Simulation summary

## hydroxylated m-ZrO₂(1̄11) slab with 4.5 bridge-bonded OH per nm² of surface, Zr atom (bonded to 3 N and 2 C, and to 2 O of the surface) of intact adsorbed ZrCp(NMe2)3, surface coverage 0.75 nm⁻²
PBEsol ΔSCF on r2SCAN+rVV10 geometries results
remark: its lab check passed, but had no case like this; partly dissociated, with a bond stretched by over 18%; its calibration, in a metal, may not carry over; a bond of the surface opens; less sure for a transition metal in a compound
Zr 3d5/2 BE (vs. E_vac of the adsorbate-free surface, one-point calibration to experiment): 185.38 eV